DFT results

Within r2SCAN, Pd6CuTe in C2/m is found to have a shear elastic modulus of 38 GPa and a Young's modulus of elasticity of 105 GPa.
MnV2O5 in Cmcm, no. 63 was studied in r2SCAN+U+rVV10, where its shear elastic modulus equals 27 GPa and its Young's modulus of elasticity equals 75 GPa.
Th4GeSe3 in I4/mmm, no. 139 was studied in r2SCAN, where its shear elastic modulus equals 36 GPa and its Young's modulus of elasticity equals 97 GPa.
L21 Ni2NbSn was studied in r2SCAN, where its shear elastic modulus equals 49 GPa and its Young's modulus of elasticity equals 134 GPa.